We ran r2SCAN+rVV10 on the reaction [C2H3O2]* + AlMe2(OiPr) → Me* + [C2H3O2]AlMe(OiPr) (AlMe2(OiPr) = isopropoxodimethylaluminium) at a full inhibitor layer of acetic acid (bound by AcOH + OH* → C2H3O2* + H2O; 3.4 per nm²), less one molecule per cell, on non-crystalline SiO₂ with 4.1 surface OH groups per square nanometer (1.45 nm² surface unit cell) (remark: not checked against measurements; one patch of a glass that a learned potential made; the slab has a lower form) and found that its ΔE_rxn (separated reactants → adsorbed products) is -1.98 eV and its E(separated products) − E(separated reactants) is -1.12 eV.

We ran HSE06 on r2SCAN geometries on an In atom (bonded to 5 O; to 6 O without the defect; 2.15 Å from the defect) at an O vacancy holding one H (charge +1; as H on metal; the missing O was bonded to 2 In and 2 Ga; nearest metals Ga at 1.9 Å, In at 2.2 Å, Ga at 2.6 Å, In at 2.8 Å and In at 3.5 Å) in InGaZnO₄ (amorphous, quench rate = 270 K/ps) (remark: such values missed their lab check, which had only other elements; a learned potential made the glass) and found that its ¹¹⁵In C_Q is 242 MHz.

When interstitial H next to interstitial H in monoclinic HfO2 [P21/c] (net spin 0 μB at charge +2 and 1 μB at charge +1) is calculated with hybrid DFT (HSE06) (remark: one charge is never the lowest (negative U); the pair isn't bound at some charges; from an extrapolated curve; such barriers missed their lab check, and real ones can be far lower), the classical activation energy for electron capture at charge +2, from the CC diagram is 0.03 eV and the Marcus activation energy for electron capture by the defect in charge state +2 is 0.06 eV.